Calculations on crystalline GaAs (F-43m) containing 6.25 Zr_Ga impurities per hundred Ga sites (1.4×10²¹ cm⁻³) (neutral dopants on a regular lattice, r2SCAN cell of the dopant-free crystal, SOC off) with TASK on r2SCAN geometries (remark: not checked against measurements) yield a Zr character of the CBM of 0.2 % and an energy of the minority-spin conduction band edge relative to the majority-spin edge of 0.026 eV.